Simulation summary

NiCl2(ad) → NiCl(ad) + Cl(ad) on Al/Ni-terminated NiAl(110) precovered with CH3 at 7.5 × 10¹⁴ cm⁻², 0.94 nm² cell | rev-vdW-DF2 (remark: this method puts whole depositions too far uphill; the layer rearranges into a higher form than its reference, and a lower one may exist; the layer rearranges into a lower form than its reference; an adsorbed state may be short-lived; the layer has a lower arrangement that the search missed) | reaction energy E_rxn, non-interacting separate adsorbates: -0.95 eV
hydroxylated m-HfO2(-111) with 2.3 terminal OH, 2.3 bridging OH and 2.3 H2O per nm², Ta atom (in C8H24N4Ta; bonded to 4 N, and to 2 O of the surface) of the adsorbed product of the step O-H* + Ta(NMe2)5 → O-Ta(NMe2)4* + HNMe2, coverage 0.76 per nm² | r2SCAN ΔSCF on r2SCAN+rVV10 geometries (remark: its lab check passed, but had no case like this; its calibration, in a metal, may not carry over; the product may have lower forms; less sure for a transition metal in a compound) | Ta 4f7/2 binding energy (referenced to the vacuum level of the adsorbate-free surface, calibrated to one measured line): 30.20 eV
reactant complex of the gas-phase reaction Si(CH3)2(N(CH3)2)2 + Si(OH)3(Si(OH)3) → Si(CH3)2(N(CH3)2)(Si(OH)3) + Si(OH)3(N(CH3)2), singlet; second reactant: a molecular model of an oxygen vacancy, which is an Si-Si bond; surface modeled: silica | ωB97M-V//ωB97X-D3(BJ) (remark: not checked against measurements) | relative enthalpy ΔH at 298 K (isolated reactants taken as zero): -49.1 kJ/mol
reaction 2 CoCp(CO)2(g) + 1/2 Si2Cl6(g) + 5/2 H2(g) → Co2Si(s) + 2 CpH(g) + 4 CO(g) + 3 HCl(g) | optB88-vdW//rev-vdW-DF2 (remark: this method missed its lab check, putting depositions too far uphill) | electronic energy of reaction: 4.50 eV | ΔG at 200 °C with each gas at 1 bar: 1.48 eV | ΔG at 300 °C with each gas at 1 bar: 0.88 eV | ΔG at 400 °C with each gas at 1 bar: 0.29 eV
O_i point defect near the interface of a-HfO2 on a-In2O3, 5.0 Å into the amorphous In2O3 from interface 2, bonded to 2 In + 1 O at charge +2, bonded to 3 In at charge -2 | r²SCAN (remark: one site in one model; one charge is only metastable; the glass itself may hold the carrier; the defect moves or rebonds away from this site; its depth differs with its charge; the same calculation in HSE06 missed its lab check) | thermodynamic transition level ε(+2/+1) relative to the valence band maximum of amorphous In2O3: 1.13 eV
the reaction 1/2 [Cu(iPr-amd)]2(g) → Cu(s) + 1/2 HiPr-amd(g) + 1/2 CH3CH(CH3)NC(CH3)NC(CH3)CH3(g), HiPr-amd: N,N'-diisopropylacetamidine, iPr-amd: N,N'-diisopropylacetamidinate | rev-vdW-DF2 (remark: this method missed its lab check, putting depositions too far uphill) | electronic energy of reaction: -0.09 eV | ΔG at 200 °C with each gas at 1 bar: -0.66 eV | ΔG at 300 °C with each gas at 1 bar: -0.77 eV | ΔG at 400 °C with each gas at 1 bar: -0.88 eV
uncovered (0001) face of cobalt, surface Co atom (bonded to 9 Co, and to In of the adsorbate; level with the adsorbate-free surface's top heavy atom; one of 2 alike) beside the adsorbed product of the step InMe3 → InMe2* + Me*, coverage 1.19 per nm² | PBEsol ΔSCF on r2SCAN+rVV10 geometries (remark: its lab check passed, but had no case like this; the product may have lower forms; about the mean of a spin-split line) | Co 2p3/2 relative binding energy (substrate line set to zero): -0.13 eV
N2H4 adsorbed on the (321) face of molybdenum already covered with 2.4 cyclopentadienyl ligands per square nanometer, 1.67 nm² cell | optB88-vdW//rev-vdW-DF2 (remark: the same calculation in rev-vdW-DF2 missed its lab check on clean surfaces; the layer has a lower arrangement that the search missed; the clean surface's cell may differ in width) | weakening of adsorption relative to the clean surface (positive if weaker): 0.29 eV
non-crystalline InGaZnO4, Zn atom (bonded to 5 O; to 4 O without the defect; 3.25 Å from the defect) at an O vacancy with one H 2.3 Å away (charge -1; as H on metal; the missing O was bonded to 1 In and 2 Ga; the metals nearest to the vacant site are Ga at 1.5 Å, Zn at 1.6 Å, Zn at 2.3 Å, Ga at 2.5 Å and Ga at 3.0 Å) | LAK on r2SCAN geometries (remark: such values missed their lab check; a learned potential made the glass; metals trap two of the electrons, and in HSE06 such forms are almost never as stable as charge +1) | ⁶⁷Zn quadrupole coupling C_Q (eQV_zz/h): 15.9 MHz
diamond-cubic germanium, substitutional Fe dopant, at the measured lattice, charge -2, spin 2, about D2d symmetry, nucleus: Ge with 4 Ge at 2.44 to 2.45 Å, 7.99 Å from the atom with the most spin, mean of 4 alike | PBEsol on HSE06 geometries (remark: another electronic state than HSE06's) | Voronoi spin population of the atom: 0.010 electrons
short-circuited TiN(111)/Hf0.5Zr0.5O2(001)/TiN(111) capacitor with a polar Pca2_1 film and Ti-terminated electrodes, 8 cation planes thick, ordered alloy, rock-salt TiN strained to fit the film, abrupt single-domain model, polarization counted from cubic fluorite, polarized from bottom to top, with one O vacancy in the outermost layer at the bottom interface, one per 79 Å², neutral cell, planes counted from the interface that the polarization points away from | r2SCAN+rVV10 (remark: not checked against measurements; the film became distorted at an interface) | change in band position relative to the Fermi level in cation plane 1 on introducing the defect: 0.06 eV | change in band position relative to the Fermi level in cation plane 2 on introducing the defect: -0.06 eV | change in band position relative to the Fermi level in cation plane 3 on introducing the defect: -0.04 eV | change in band position relative to the Fermi level in cation plane 4 on introducing the defect: -0.03 eV | change in band position relative to the Fermi level in cation plane 5 on introducing the defect: -0.03 eV
surface reaction Si2H6* → SiH3SiH2* + H* over Si-terminated CoSi2(111) with a preadsorbed ethylcyclopentadienyl density of 3.4 per nm², 1.49 nm² cell | harmonic transition-state theory on r2SCAN+rVV10//rev-vdW-DF2 (remark: the same calculation in rev-vdW-DF2 missed its lab check on clean surfaces' barriers; the layer has a lower arrangement that the search missed; the barrier may be too high, as the path starts above the reactants' lowest state; a lower path may have been missed) | log₁₀ of the forward rate constant k_f (s⁻¹) at 200 °C: -6.4 | log₁₀ of the forward rate constant k_f (s⁻¹) at 300 °C: -3.3 | log₁₀ of the forward rate constant k_f (s⁻¹) at 400 °C: -1.1 | common logarithm of the reaction probability per surface collision from the gas phase at 300 °C, layer blocking not included: -15.6
elementary step AlH3(N(CH3)3)(ads) → AlH2(N(CH3)3)(ads) + H(ads) on Rh(111) bearing an Al precoverage of 11.9 nm⁻², 1.01 nm² cell | rev-vdW-DF2 (remark: this method missed its lab check on clean surfaces' barriers; the barrier may be too high, as the path starts above the reactants' lowest state; the surface itself rearranges; the layer rearranges into a higher form than its reference, and a lower one may exist; the search may have missed a lower arrangement of the layer) | reaction barrier measured from the adsorbed reactant: 0.60 eV | transition-state energy relative to the gas-phase reactant: -1.12 eV | ΔΔE_TS (covered − clean, each vs. gas phase): 2.86 eV
wet-etch step in which H3PO4 in water breaks the Ga-O bond of the Ga2O3 cluster model GaF2(H2O)-OGa(OH)2(H2O), 3 further explicit waters, etchant at 1 mol/L, a path on which the metal first binds the new group | r2SCAN-D4/SMD//B3LYP-D4 (remark: this method missed its lab check; includes the metal's uptake of water; the metal may hold too few waters; forms with a further bridge, which can be much lower, were left out) | Gibbs free energy of the reactant complex relative to the separated reactants at 25 °C: -58.9 kJ/mol | G(TS1) − G(separated reactants) for Ga–O formation at 25 °C: -27.1 kJ/mol | intermediate free energy referenced to the free reactants (bond not yet broken, entering group other than water bonded to the metal, 25 °C): -66.3 kJ/mol | Gibbs free energy of TS2 (Ga–O bond cleavage) relative to the separated reactants at 25 °C: -39.1 kJ/mol | relative free energy of the product complex (PC) at 25 °C, with the sum of the isolated reactants set to zero: -64.3 kJ/mol
rhenium (Re) [P63/mmc], cobalt on a rhenium site at an I2-type (0001) stacking fault | r²SCAN | magnetic moment of Co at the site nearest the fault plane: 0.79 μB
Si–Si scission by aqueous N(CH3)4⁺/OH⁻ in SiH(SiH3)(OH)-SiH3 (Si cluster model), 3 further explicit waters, etchant at 1 mol/L, its parts already together, associative path | r2SCAN-D4/SMD//B3LYP-D4 (remark: this method missed its lab check; the change with temperature is unreliable) | log10 of the per-bond transition state theory rate in s⁻¹ at 80 °C with 1 M preformed etchant complex: 4.6